Q: What does DFT-PBEsol give for Fe₂NiGa (P4/mmm)?
A: The formation energy from the elements is -0.18 eV/atom.

Task: estimate the DFT (r2SCAN) result for a mercury atom occupying a gallium lattice site (HgGa) in ordered In₀.₂Ga₀.₈Sb (I-4) (site fraction 1/12).
Answer: substitution energy 1.04 eV

Task: estimate the AM05 result for Ge₅Sb₃ (Pm-3m) (remark: doubtful: the cell and its end members may not have kept one structure).
Answer: enthalpy of mixing ΔH_mix with respect to pure R-3m antimony and R-3m germanium 27.13 meV per atom

Task: estimate the MGGAC result for the (100) surface plane of CsCo₂P₂ (I4/mmm) (3.6 Å slab).
Answer: N(E) within ~0.2 eV of E_F 1.095 states/eV per atom

Q: What does DFT (r2SCAN) give for Cr3MnO8 (Cm)?
A: The bulk elastic modulus is 186 GPa.

Q: What does DFT (r2SCAN) give for a chlorine atom occupying a selenium lattice site (ClSe) in HfSeTe (I-4m2) (site fraction 1/8)?
A: The a is 7.915 angstrom, the lattice parameter c is 11.16 angstrom, the doped-site bond distance d_avg, averaged over the 3 nearest neighbours is 2.723 angstrom and the change in cell volume per atom is -1.084 %.

Q: What does DFT-PBEsol give for neutral interstitial chlorine (Clᵢ) in YbBi₂O₄Cl (P4/mmm) (pure-element reservoirs, 32-atom supercell)?
A: The defect formation energy is 1.77 eV.

Task: estimate the r2SCAN+SOC result for neutral tungsten on the silicon site (WSi) (next to 2 Mo, 8 Si and 4 W) in ordered W₀.₅Mo₀.₅Si (P4mm) (supercell of 32 atoms).
Answer: N(E) within ~0.4 eV of E_F 0.359 states/eV per atom

Task: estimate the DFT-PBEsol result for a neutral sulfur vacancy (VS) (site 1 of 4) in kingstonite (Rh₃S₄) (S-rich case, periodic cell with 42 atoms).
Answer: defect formation energy 2.60 eV

Q: What does PET-OMat-S (machine-learned potential) give for a chlorine atom occupying a sulfur lattice site (ClS) (site 3 of 5) in Zr₂Sn₃S₅Se₅ (P3m1) (site fraction 1/15) (remark: doubtful: it includes the strain energy of another functional's geometry)?
A: The substitution energy is -0.57 eV.

Q: What does SevenNet-l3i5 (machine-learned potential) give for neutral interstitial carbon (Cᵢ) in U₂RhSi₃ (P6/mmm) (pure-element reservoirs, 36-atom supercell)?
A: The defect formation energy is 0.43 eV.

Q: What does HISS give for Ca substituting for Mg (next to 2 Ag, 6 Au and 6 Mg) in Mg3Au2Ag2 (C2/m) (1 in 12)?
A: The N(E) within ~0.4 eV of E_F is 0.233 states/eV per atom.

Task: estimate the DFT (r2SCAN) result for BaSrMg4Ti4O14 (Cm).
Answer: formation energy from the elements -3.21 eV/atom

Q: What does PET-OMat-S (machine-learned potential) give for the (110) surface of Zr2TaFe (P4mm) (4.4 Å film)?
A: The specific surface energy is 1.46 J/m².

Task: estimate the PBEsol+SOC result for the (100) surface plane of UNi₂P₂ (I4/mmm) (5.6 Å slab) (remark: doubtful).
Answer: work function φ 4.06 eV

Q: What does r2SCAN+rVV10 give for Ca₂Pt₃Cu (R-3m)?
A: The N(E) within ~0.4 eV of E_F is 0.472 states/eV per atom.

Q: What does SevenNet-0 (machine-learned potential) give for a silver atom occupying a copper lattice site (AgCu) in AuCu₃ (P6₃/mmc) (site fraction 1/18)?
A: The substitution energy is 0.30 eV.

Task: estimate the DFT-PBEsol result for Sn substituting for Ga (next to 1 Ga and 3 Te) in a sheet of Ga2TeS (1 in 18).
Answer: substitution energy 1.24 eV

Task: estimate the DFT-PBEsol result for a sodium atom occupying a nickel lattice site (NaNi) (14-fold site) in Ti₃Ni₄ (R-3) (site fraction 1/16).
Answer: substitution energy 2.82 eV

Task: estimate the MS-B86bl result for Ti₂NbVO₈ (Imm2).
Answer: magnetization M 0.17 μB/atom

Task: estimate the r2SCAN+SOC result for the (001) surface plane of Au₆Ag₂In (C2/m) (8.2 Å slab) (remark: doubtful: it includes the strain energy of another functional's geometry).
Answer: specific surface energy 1.15 J/m²

Task: estimate the hybrid DFT (HSE06) result for neutral interstitial palladium (Pdᵢ) in CaPd₄Al₆ (P-6m2) (pure-element reservoirs, 33-atom supercell) (remark: doubtful: it includes the strain energy of another functional's geometry).
Answer: defect formation energy 0.10 eV

Task: estimate the GW (G0W0 from HSE06) result for LiTl2FeF6 (Fm-3m).
Answer: calculated widest band gap in the vicinity of the Fermi level 6.375 eV and calculated highest occupied to lowest unoccupied eigenvalue gap 6.375 eV

Task: estimate the PET-MAD-S 1.6 (machine-learned potential) result for ZrTaNb₂ (P4/mmm).
Answer: bulk elastic modulus 115 GPa

Q: What does DFT-PBEsol give for a (110) thin film of B₄CO₄ (~12 Å thick, indexed on the ordered crystal's axes, outermost O replaced by S)?
A: The CBM depth below vacuum is 4.21 eV.

Q: What does hybrid DFT (HSE06) give for the (110) surface plane of CaSc₄Pd₅ (P4/mmm) (4.7 Å slab)?
A: The work function φ is 3.17 eV.

Q: What does PET-OMat-S (machine-learned potential) give for neutral interstitial hydrogen (Hᵢ) in La₆RuPt₂Pd (R3) (pure-element reservoirs, 30-atom supercell)?
A: The defect formation energy is -0.57 eV.

Q: What does DFT (r2SCAN) give for In10Sn4Bi (I4/m)?
A: The N(E) within ~0.4 eV of E_F is 0.392 states/eV per atom.

Task: estimate the DFT-PBEsol result for Ca2C3 (Pnnm).
Answer: static ε_r 11.5

Task: estimate the DFT (LDA) result for Ta₃Ir (Pm-3n).
Answer: N(E) within ~0.4 eV of E_F 0.569 states/eV per atom

Q: What does DFT-PBEsol give for the (100) surface plane of CaRh₂Ge₂ (I4/mmm) (8.2 Å slab)?
A: The work function φ is 4.20 eV.

Task: estimate the DFT-PBEsol result for SrMoF6 (R-3).
Answer: N(E) within ~0.4 eV of E_F 0.516 states/eV per atom, spin polarization near the Fermi level 100 % and highest spin magnetic moment among all atomic sites 1.234 Bohr magnetons